Calculated properties

* osmium silicide (Os2Si) (space group Pbam): r²SCAN density 16.98 g/cm³, cohesive energy 7.17 eV/atom, states at Fermi level 0.393 per eV per atom
* KMn4Fe2O11(OH) (space group C2/m): r2SCAN+U density 4.41 g/cm³, energy above competing phases 21 meV/atom
* silicon(II) oxide (space group C2): r²SCAN density 2.43 g/cm³, energy above competing phases 51 meV/atom, cohesive energy 5.97 eV/atom; vs experiment: SiO (phase not stated): density = 2.13 g/cm³
* CaGe2Bi2 (space group P2_1/m): r²SCAN density 6.93 g/cm³, energy above competing phases 126 meV/atom, cohesive energy 3.13 eV/atom, states at Fermi level 0.08 per eV per atom
* Hf-Nb-Mn compound HfNbMn2 (space group Fm-3m), ISPIN = 1: r²SCAN density 10.70 g/cm³, cohesive energy 4.77 eV/atom, states at Fermi level 1.057 per eV per atom
* Ba3Y2P4 (space group P21/m): r²SCAN density 4.36 g/cm³, energy above competing phases 105 meV/atom, cohesive energy 4.52 eV/atom
* barium zirconium oxide (Ba2ZrO4) (space group P2_1/c): r²SCAN density 6.02 g/cm³, cohesive energy 6.35 eV/atom
* LaThFe4Ge3Si (space group Amm2): r²SCAN density 7.88 g/cm³, cohesive energy 4.94 eV/atom, states at Fermi level 0.42 per eV per atom
* TiP3N6 (space group P2_1): r2SCAN+rVV10 density 3.56 g/cm³, energy above competing phases 19 meV/atom, cohesive energy 5.22 eV/atom
* strontium tin niobium nitride (SrSnNbN3) (space group I4mm): r²SCAN density 4.80 g/cm³, energy above competing phases 139 meV/atom, cohesive energy 5.06 eV/atom
* gold titanium silicide (Au2TiSi) (space group Pmmn): r²SCAN density 12.00 g/cm³, energy above competing phases 16 meV/atom, cohesive energy 4.43 eV/atom, states at Fermi level 0.33 per eV per atom
* Ti-W-In compound Ti2WIn (space group P4/mmm): r²SCAN density 9.41 g/cm³, cohesive energy 5.15 eV/atom, states at Fermi level 0.601 per eV per atom
* gallium niobium oxide (GaNbO3) (space group P2_1/c): r²SCAN density 5.30 g/cm³, energy above competing phases 27 meV/atom, cohesive energy 5.92 eV/atom
* strontium oxide (Sr3O2) (space group P4/mmm): r²SCAN density 3.82 g/cm³, energy above competing phases 28 meV/atom, cohesive energy 4.57 eV/atom, states at Fermi level 0.17 per eV per atom
* gallium titanium oxide (Ga2TiO2) (space group P2_12_12): r²SCAN density 4.74 g/cm³, energy above competing phases 231 meV/atom, cohesive energy 4.97 eV/atom, states at Fermi level 0.32 per eV per atom
* YCoB2O6 (space group P2_12_12_1): r2SCAN+U density 4.91 g/cm³, energy above competing phases 23 meV/atom
* Ba3N2 (space group R-3c): r²SCAN density 5.52 g/cm³, cohesive energy 3.64 eV/atom; vs experiment: Ba3N2 (phase not stated): density = 4.78 g/cm³ (298 K)
* blue vitriol (CuSO4·5H2O): r2SCAN+rVV10 density 2.39 g/cm³, energy above competing phases -2 meV/atom, cohesive energy 3.82 eV/atom; vs experiment: density = 2.282 g/cm³ (chalcanthite, X-ray density)
* barium silver tungsten telluride (Ba2Ag2WTe5) (space group P-1): r²SCAN density 6.83 g/cm³, energy above competing phases 80 meV/atom, cohesive energy 3.76 eV/atom, states at Fermi level 0.13 per eV per atom
* ReB2-type manganese diboride: r²SCAN density 5.53 g/cm³, energy above competing phases 107 meV/atom, cohesive energy 5.44 eV/atom, states at Fermi level 0.23 per eV per atom; vs experiment: MnB2 (hexagonal, P6/mmm): density = 5.3 g/cm³ (298 K)
* PtSiS (space group Pca2_1): r²SCAN density 8.64 g/cm³, energy above competing phases -66 meV/atom, cohesive energy 5.26 eV/atom
* Sc2Mg2N (space group P-3m1): r²SCAN density 2.70 g/cm³, cohesive energy 4.12 eV/atom, states at Fermi level 0.608 per eV per atom
* Th2SbON (space group I-4m2): r2SCAN+rVV10 density 9.76 g/cm³, energy above competing phases -75 meV/atom, cohesive energy 7.13 eV/atom; vs experiment: Th2SbON ((Na0.25Bi0.75)2O2Cl type, I4/mmm): density = 9.76 g/cm³ (oxygen saturated, X-ray density)
* vanadium(IV) oxide(R): r²SCAN density 4.72 g/cm³, energy above competing phases 14 meV/atom, cohesive energy 6.08 eV/atom, states at Fermi level 0.43 per eV per atom; vs experiment: density = 4.67 g/cm³ (rutile); VO2 (P21/c): cohesive energy = 5.96 eV per atom (heats of formation)